Simulation summary

Task: estimate the r2SCAN meta-GGA result for a Ga atom (bonded to 4 O; 2.77 Å from the defect) at an O vacancy holding two H (charge +2; as one H on metal and a hydroxyl; the missing O was bonded to 2 In and 1 Ga; nearest metals In at 2.0 Å, In at 2.1 Å, Ga at 2.8 Å, Ga at 3.0 Å and Ga at 3.4 Å) in amorphous 3:2:1 indium-gallium-zinc oxide (remark: such values missed their lab check; a learned potential made the glass).
Answer: ⁷¹Ga QCC (C_Q) 22.6 MHz and electric field gradient asymmetry parameter 0.20

Q: What does r2SCAN meta-GGA give for a Ga atom (bonded to 4 O at 1.80 to 1.88 Å) (the lower in coupling of 2 such) in amorphous In-Ga oxide (In:Ga = 1:5) (defect-free, quenched sample 3) (remark: such values missed their lab check; a learned potential made the glass)?
A: The ⁷¹Ga QCC (C_Q) is -13.3 MHz and the electric field gradient asymmetry parameter is 0.60.

Q: What does r2SCAN meta-GGA give for a Ga atom (bonded to 4 O; 3.17 Å from the defect) at interstitial H (charge -1; as H on metal; nearest metals Ga at 1.6 Å, Ga at 2.5 Å, Ga at 2.9 Å, Ga at 3.0 Å and Ga at 3.2 Å) in amorphous Ga-Zn oxide (Ga:Zn = 2:1) (remark: such values missed their lab check; a learned potential made the glass; usually not the lowest form at this charge)?
A: The ⁷¹Ga QCC (C_Q) is 18.3 MHz and the electric field gradient asymmetry parameter is 0.70.

Q: What does HSE06 on r2SCAN geometries give for a Ga atom (bonded to 4 O; 3.18 Å from the defect) at interstitial H (charge -1; as a hydroxyl; nearest metals Ga at 2.5 Å, Ga at 2.6 Å, Ga at 3.1 Å, Ga at 3.1 Å and Ga at 3.2 Å) in amorphous Ga2O3 (remark: such values missed their lab check; a learned potential made the glass; metals trap two of the electrons; includes a lasting rearrangement of the glass)?
A: The ⁷¹Ga QCC (C_Q) is 14.7 MHz.

Task: estimate the HSE06 on r2SCAN geometries result for a Ga atom (bonded to 4 O at 1.82 to 1.89 Å) (the higher in coupling of 2 such) in amorphous gallium-zinc oxide (1:5 Ga:Zn) (quenched structure 7, no defects) (remark: such values missed their lab check; a learned potential made the glass).
Answer: ⁷¹Ga QCC (C_Q) 13.5 MHz

Q: What does HSE06 on r2SCAN geometries give for a Ga atom (bonded to 4 O; 3.86 Å from the defect) at an O vacancy holding one H (charge +1; as H on metal; the missing O was bonded to 1 In and 2 Ga; nearest metals Ga at 1.8 Å, Ga at 1.9 Å, In at 2.1 Å, Ga at 3.0 Å and Ga at 3.3 Å) in amorphous In-Ga oxide (In:Ga = 1:2) (remark: such values missed their lab check; a learned potential made the glass)?
A: The ⁷¹Ga QCC (C_Q) is -21.6 MHz.

Task: estimate the LAK on r2SCAN geometries result for a Ga atom (bonded to 4 O; 3.95 Å from the defect) at an O vacancy (charge 0; the missing O was bonded to 3 Ga; nearest metals Ga at 1.5 Å, Ga at 1.5 Å, Ga at 2.0 Å, Ga at 3.2 Å and Zn at 3.3 Å) in amorphous Ga-Zn oxide (Ga:Zn = 5:1) (remark: such values missed their lab check; a learned potential made the glass).
Answer: ⁷¹Ga QCC (C_Q) -22.2 MHz

Task: estimate the LAK on r2SCAN geometries result for a Ga atom (bonded to 4 O; 2.54 Å from the defect) at an O vacancy (charge +2; the missing O was bonded to 1 In, 1 Ga and 2 Zn; nearest metals Ga at 2.5 Å, In at 2.6 Å, Zn at 2.6 Å, Zn at 3.4 Å and Ga at 3.5 Å) in amorphous 1:2:1 indium-gallium-zinc oxide (remark: such values missed their lab check; a learned potential made the glass; the sign means little, as η is near 1).
Answer: ⁷¹Ga QCC (C_Q) 27.0 MHz

Q: What does LAK on r2SCAN geometries give for a Ga atom (bonded to 4 O; 3.71 Å from the defect) at an O vacancy (charge +2; the missing O was bonded to 1 In, 1 Ga and 1 Zn; nearest metals Zn at 2.3 Å, In at 2.4 Å, Ga at 2.6 Å, In at 3.0 Å and In at 3.2 Å) in amorphous 2:3:1 indium-gallium-zinc oxide (remark: such values missed their lab check; a learned potential made the glass; includes a lasting rearrangement of the glass)?
A: The ⁷¹Ga QCC (C_Q) is -11.2 MHz.

Task: estimate the r2SCAN meta-GGA result for a Ga atom (bonded to 4 O at 1.81 to 1.91 Å) in amorphous gallium-zinc oxide (1:2 Ga:Zn) (quenched structure 3, no defects) (remark: such values missed their lab check; a learned potential made the glass).
Answer: ⁷¹Ga QCC (C_Q) -21.8 MHz and electric field gradient asymmetry parameter 0.33

Task: estimate the r2SCAN meta-GGA result for a Ga atom (bonded to 4 O at 1.82 to 1.93 Å) in amorphous In-Ga-Zn oxide (In:Ga:Zn = 3:1:1) (defect-free, quenched sample 7) (remark: such values missed their lab check; a learned potential made the glass).
Answer: ⁷¹Ga QCC (C_Q) -16.0 MHz and electric field gradient asymmetry parameter 0.66

Q: What does LAK on r2SCAN geometries give for a Ga atom (bonded to 4 O; 3.10 Å from the defect) at interstitial H (charge +1; as a hydroxyl; nearest metals Ga at 2.3 Å, Ga at 2.4 Å, Zn at 2.5 Å, Zn at 2.6 Å and Ga at 3.1 Å) in amorphous 1:4:1 indium-gallium-zinc oxide (remark: such values missed their lab check; a learned potential made the glass)?
A: The ⁷¹Ga QCC (C_Q) is -18.5 MHz.